clean anatase TiO2(101), surface Ti atom (bonded to 5 O and H, and to C of the adsorbate; 0.7 Å below the adsorbate-free surface's top heavy atom) beside intact adsorbed AlEt3, coverage 0.86 per nm²
functional: r²SCAN ΔSCF on r²SCAN+rVV10 geometries
remark: its lab check passed, but had no case like this; at best metastable, as a reacted form is lower; less sure for a transition metal in a compound
Ti 2p3/2 initial-state shift vs. the substrate line: -0.03 eV